First-principles data

Be2Ta [Fd-3m], at 9 GPa / rSCAN / electronic density of states near the Fermi level (within about 0.2 eV): 0.545 states/eV per atom
InAuO [Cmme], at 9 GPa / PBE / electronic density of states near the Fermi level (within about 0.2 eV): 0.114 states/eV per atom